According to HSE06 ΔSCF on r2SCAN+rVV10 geometries, a C atom (bonded to 3 H and N; one of 8 alike) of intact adsorbed Hf(NMe2)4 on AlN(10-10) (clean surface) (at a coverage of 0.59/nm²) (remark: its lab check passed, but had no case like this; partly dissociated, with a bond stretched by over 18%) has a C 1s binding energy (referenced to the vacuum level of the adsorbate-free surface, calibrated to one measured line) of 291.03 eV.